Computed values

HSE06 on r²SCAN geometries predicts that a Ga atom (neighbours O at 1.89, 1.95, 1.95, 1.95 and 2.01 Å; nearest metal Ga at 3.10 Å; 2.7 Å from the defect) at interstitial H (charge 0; as H on metal; nearest metals Zn at 1.8 Å, Ga at 2.6 Å, Ga at 2.7 Å, Ga at 2.8 Å and Ga at 2.9 Å) in amorphous oxide of Ga and Zn in the atomic ratio 1:1 (remark: a learned potential made the glass; this method's Ga and In couplings were 30 to 70% too small in two measured radicals; the isotropic part lacks core polarization; this form is never the stable one in HSE06) has an A$_{iso}$(⁶⁹Ga) of -17.0 MHz, a principal ⁶⁹Ga hyperfine coupling constant of smallest magnitude of -16.1 MHz, a ⁶⁹Ga hyperfine tensor eigenvalue of second-largest magnitude of -17.3 MHz and a ⁶⁹Ga hyperfine tensor eigenvalue of greatest magnitude of -17.5 MHz.

r2SCAN gives a Ga atom (neighbours O at 1.79, 1.82 and 1.83 Å; nearest metal In at 2.87 Å; 2.52 Å from the defect) with the most spin in its sphere at an O vacancy holding one H (charge 0; as H on metal; the missing O was bonded to 2 Ga and 1 Zn; nearest metals Ga at 1.9 Å, Zn at 1.9 Å, Ga at 2.5 Å, Ga at 3.2 Å and In at 3.4 Å) in a-InGaZnO (In:Ga:Zn = 1:3:2) (remark: not checked against measurements; a learned potential made the glass; this method's Ga and In couplings were 30 to 70% too small in two measured radicals; the isotropic part lacks core polarization; this form is never the stable one in HSE06) an A$_{iso}$(⁶⁹Ga) of 1061 MHz, a principal ⁶⁹Ga hyperfine coupling constant of smallest magnitude of 1006 MHz, a ⁶⁹Ga hyperfine tensor eigenvalue of second-largest magnitude of 1009 MHz and a ⁶⁹Ga hyperfine tensor eigenvalue of greatest magnitude of 1168 MHz.

HSE06 on r²SCAN geometries gives a Ga atom (neighbours O at 1.83, 1.88, 1.88 and 1.88 Å; nearest metal In at 3.18 Å; 2.4 Å from the defect) at interstitial H (charge 0; as H on metal; nearest metals Zn at 1.8 Å, Ga at 2.1 Å, Ga at 2.4 Å, Ga at 2.6 Å and Ga at 3.3 Å) in InGaZnO$_4$ quenched into the amorphous state at 3 K ps⁻¹ (remark: a learned potential made the glass; the structure isn't a minimum in HSE06; this method's Ga and In couplings were 30 to 70% too small in two measured radicals; the isotropic part lacks core polarization; this form is never the stable one in HSE06) an A$_{iso}$(⁶⁹Ga) of -44.6 MHz, a principal ⁶⁹Ga hyperfine coupling constant of smallest magnitude of -43.3 MHz, a ⁶⁹Ga hyperfine tensor eigenvalue of second-largest magnitude of -44.4 MHz and a ⁶⁹Ga hyperfine tensor eigenvalue of greatest magnitude of -46.1 MHz.

r2SCAN gives a Ga atom (neighbours O at 1.87, 1.88, 1.90 and 2.02 Å; nearest metal Zn at 2.83 Å; 1.85 Å from the defect) at an O vacancy holding one H (charge 0; as H on metal; the missing O was bonded to 1 In and 2 Ga; nearest metals In at 1.7 Å, Ga at 1.8 Å, In at 2.7 Å, Ga at 2.8 Å and Ga at 3.3 Å) in a-InGaZnO (In:Ga:Zn = 1:2:1) (remark: not checked against measurements; a learned potential made the glass; it may ionize in a larger cell; this method's Ga and In couplings were 30 to 70% too small in two measured radicals; the isotropic part lacks core polarization; this form is never the stable one in HSE06) an A$_{iso}$(⁶⁹Ga) of 868 MHz, a principal ⁶⁹Ga hyperfine coupling constant of smallest magnitude of 838 MHz, a ⁶⁹Ga hyperfine tensor eigenvalue of second-largest magnitude of 841 MHz and a ⁶⁹Ga hyperfine tensor eigenvalue of greatest magnitude of 924 MHz.

HSE06 on r²SCAN geometries gives a Ga atom (neighbours O at 1.82, 1.88, 1.90 and 1.93 Å; H at 2.04 Å; nearest metal Ga at 2.87 Å; 2.04 Å from the defect) at interstitial H (charge 0; as H on metal; nearest metals Ga at 2.0 Å, Ga at 2.7 Å, Ga at 2.8 Å, Ga at 3.0 Å and Ga at 3.1 Å) in amorphous oxide of In and Ga in the atomic ratio 1:2 (remark: a learned potential made the glass; this method's Ga and In couplings were 30 to 70% too small in two measured radicals; the isotropic part lacks core polarization; this form is never the stable one in HSE06) an A$_{iso}$(⁶⁹Ga) of -117 MHz, a principal ⁶⁹Ga hyperfine coupling constant of smallest magnitude of -89.0 MHz, a ⁶⁹Ga hyperfine tensor eigenvalue of second-largest magnitude of -130 MHz and a ⁶⁹Ga hyperfine tensor eigenvalue of greatest magnitude of -132 MHz.

HSE06 on r²SCAN geometries predicts that a Ga atom (neighbours O at 1.82, 1.86, 1.88 and 1.88 Å; nearest metal Ga at 2.82 Å; 4.3 Å from the defect) at an O vacancy (charge +1; the missing O was bonded to 1 In and 3 Ga; nearest metals Ga at 1.8 Å, Ga at 2.1 Å, Ga at 2.5 Å, In at 2.5 Å and Ga at 3.2 Å) in a-InGaZnO (In:Ga:Zn = 1:4:1) (remark: not checked against measurements; a learned potential made the glass; this method's Ga and In couplings were 30 to 70% too small in two measured radicals; the isotropic part lacks core polarization; this form is never the stable one in HSE06) has an A$_{iso}$(⁶⁹Ga) of 23.7 MHz, a principal ⁶⁹Ga hyperfine coupling constant of smallest magnitude of 22.5 MHz, a ⁶⁹Ga hyperfine tensor eigenvalue of second-largest magnitude of 22.8 MHz and a ⁶⁹Ga hyperfine tensor eigenvalue of greatest magnitude of 25.8 MHz.

HSE06 on r²SCAN geometries gives a Ga atom (neighbours O at 1.85, 1.88, 1.92 and 2.02 Å; H at 1.85 Å; nearest metal Zn at 2.86 Å; 1.85 Å from the defect) at an O vacancy holding one H (charge 0; as H on metal; the missing O was bonded to 1 In, 1 Ga and 2 Zn; nearest metals Zn at 1.7 Å, Zn at 1.9 Å, Ga at 2.2 Å, In at 2.3 Å and Zn at 2.8 Å) in amorphous In-Ga-Zn oxide (In:Ga:Zn = 1:3:6) (remark: not checked against measurements; a learned potential made the glass; it may ionize in a larger cell; this method's Ga and In couplings were 30 to 70% too small in two measured radicals; the isotropic part lacks core polarization; this form is never the stable one in HSE06) an A$_{iso}$(⁶⁹Ga) of 222 MHz, a principal ⁶⁹Ga hyperfine coupling constant of smallest magnitude of 208 MHz, a ⁶⁹Ga hyperfine tensor eigenvalue of second-largest magnitude of 209 MHz and a ⁶⁹Ga hyperfine tensor eigenvalue of greatest magnitude of 250 MHz.

r2SCAN gives a Ga atom (neighbours O at 1.80, 1.83 and 1.89 Å; nearest metal Ga at 2.67 Å; 1.67 Å from the defect) with the most spin in its sphere at an O vacancy (charge +1; the missing O was bonded to 2 Ga and 1 Zn; nearest metals Ga at 1.4 Å, Ga at 1.7 Å, Zn at 2.6 Å, Zn at 3.1 Å and Zn at 3.2 Å) in amorphous oxide of Ga and Zn in the atomic ratio 1:5 (remark: not checked against measurements; a learned potential made the glass; the structure isn't a minimum in HSE06; this method's Ga and In couplings were 30 to 70% too small in two measured radicals; the isotropic part lacks core polarization; this form is never the stable one in HSE06) an A$_{iso}$(⁶⁹Ga) of 759 MHz, a principal ⁶⁹Ga hyperfine coupling constant of smallest magnitude of 696 MHz, a ⁶⁹Ga hyperfine tensor eigenvalue of second-largest magnitude of 697 MHz and a ⁶⁹Ga hyperfine tensor eigenvalue of greatest magnitude of 884 MHz.

r2SCAN predicts that a Ga atom (neighbours O at 1.84, 1.88 and 1.88 Å; nearest metal Ga at 2.80 Å; 1.82 Å from the defect) with the most spin in its sphere at an O vacancy (charge +1; the missing O was bonded to 1 In and 2 Ga; nearest metals Ga at 1.8 Å, Ga at 2.0 Å, In at 2.1 Å, Ga at 3.6 Å and Ga at 3.6 Å) in amorphous In-Ga oxide (In:Ga = 1:5) (remark: not checked against measurements; a learned potential made the glass; this method's Ga and In couplings were 30 to 70% too small in two measured radicals; the isotropic part lacks core polarization; this form is never the stable one in HSE06) has an A$_{iso}$(⁶⁹Ga) of 1838 MHz, a principal ⁶⁹Ga hyperfine coupling constant of smallest magnitude of 1774 MHz, a ⁶⁹Ga hyperfine tensor eigenvalue of second-largest magnitude of 1776 MHz and a ⁶⁹Ga hyperfine tensor eigenvalue of greatest magnitude of 1965 MHz.

HSE06 on r²SCAN geometries gives a Ga atom (neighbours O at 1.85, 1.90, 1.98 and 2.24 Å; nearest metal Ga at 3.00 Å; 1.95 Å from the defect) with the most spin in its sphere at an O vacancy (charge +1; the missing O was bonded to 3 Ga; nearest metals Ga at 1.7 Å, Ga at 2.0 Å, Ga at 2.3 Å, Ga at 3.3 Å and Ga at 3.3 Å) in amorphous-phase Ga$_2$O$_3$ (remark: not checked against measurements; a learned potential made the glass; this method's Ga and In couplings were 30 to 70% too small in two measured radicals; the isotropic part lacks core polarization; this form is never the stable one in HSE06) an A$_{iso}$(⁶⁹Ga) of 1604 MHz, a principal ⁶⁹Ga hyperfine coupling constant of smallest magnitude of 1542 MHz, a ⁶⁹Ga hyperfine tensor eigenvalue of second-largest magnitude of 1544 MHz and a ⁶⁹Ga hyperfine tensor eigenvalue of greatest magnitude of 1726 MHz.

LAK on r²SCAN geometries predicts that a Ga atom (neighbours O at 1.81, 1.85 and 1.86 Å; H at 1.57 Å; nearest metal Zn at 3.10 Å; 1.57 Å from the defect) at an O vacancy holding two H (charge +1; as two H on metals; the missing O was bonded to 2 Ga and 2 Zn; nearest metals Ga at 2.0 Å, Zn at 2.0 Å, Zn at 2.3 Å, Ga at 2.4 Å and Ga at 3.3 Å) in amorphous oxide of Ga and Zn in the atomic ratio 5:1 (remark: a learned potential made the glass; the isotropic part lacks core polarization; this form is never the stable one in HSE06) has an A$_{iso}$(⁶⁹Ga) of 141 MHz, a principal ⁶⁹Ga hyperfine coupling constant of smallest magnitude of 130 MHz, a ⁶⁹Ga hyperfine tensor eigenvalue of second-largest magnitude of 131 MHz and a ⁶⁹Ga hyperfine tensor eigenvalue of greatest magnitude of 161 MHz.

LAK on r²SCAN geometries gives a Ga atom (neighbours O at 1.81, 1.85, 1.88 and 1.88 Å; nearest metal Ga at 3.01 Å; 4.17 Å from the defect) at an O vacancy (charge +1; the missing O was bonded to 2 Ga and 1 Zn; nearest metals Ga at 1.5 Å, Zn at 2.3 Å, Ga at 2.4 Å, Ga at 3.0 Å and Ga at 3.1 Å) in amorphous oxide of Ga and Zn in the atomic ratio 2:1 (remark: not checked against measurements; a learned potential made the glass; the isotropic part lacks core polarization; this form is never the stable one in HSE06) an A$_{iso}$(⁶⁹Ga) of 45.9 MHz, a principal ⁶⁹Ga hyperfine coupling constant of smallest magnitude of 42.6 MHz, a ⁶⁹Ga hyperfine tensor eigenvalue of second-largest magnitude of 43.2 MHz and a ⁶⁹Ga hyperfine tensor eigenvalue of greatest magnitude of 51.7 MHz.

LAK on r²SCAN geometries gives a Ga atom (neighbours O at 1.88, 1.89, 1.94 and 2.30 Å; H at 1.66 Å; nearest metal Zn at 2.96 Å; 1.66 Å from the defect) at an O vacancy holding one H (charge 0; as H on metal; the missing O was bonded to 2 Ga and 1 Zn; nearest metals Zn at 1.9 Å, Ga at 2.0 Å, Ga at 2.0 Å, Zn at 2.5 Å and Ga at 3.3 Å) in amorphous oxide of Ga and Zn in the atomic ratio 1:2 (remark: not checked against measurements; a learned potential made the glass; it may ionize in a larger cell; the isotropic part lacks core polarization; this form is never the stable one in HSE06) an A$_{iso}$(⁶⁹Ga) of 411 MHz, a principal ⁶⁹Ga hyperfine coupling constant of smallest magnitude of 398 MHz, a ⁶⁹Ga hyperfine tensor eigenvalue of second-largest magnitude of 398 MHz and a ⁶⁹Ga hyperfine tensor eigenvalue of greatest magnitude of 436 MHz.

LAK on r²SCAN geometries predicts that a Ga atom (neighbours O at 1.81, 1.88 and 1.89 Å; nearest metal Ga at 3.29 Å; 1.84 Å from the defect) with the most spin in its sphere at an O vacancy (charge +1; the missing O was bonded to 2 In and 2 Ga; nearest metals Ga at 1.8 Å, Ga at 2.2 Å, In at 2.5 Å, In at 2.6 Å and In at 3.6 Å) in amorphous oxide of In and Ga in the atomic ratio 3:1 (remark: not checked against measurements; a learned potential made the glass; it may ionize in a larger cell; the isotropic part lacks core polarization; this form is never the stable one in HSE06) has an A$_{iso}$(⁶⁹Ga) of 2392 MHz, a principal ⁶⁹Ga hyperfine coupling constant of smallest magnitude of 2317 MHz, a ⁶⁹Ga hyperfine tensor eigenvalue of second-largest magnitude of 2319 MHz and a ⁶⁹Ga hyperfine tensor eigenvalue of greatest magnitude of 2540 MHz.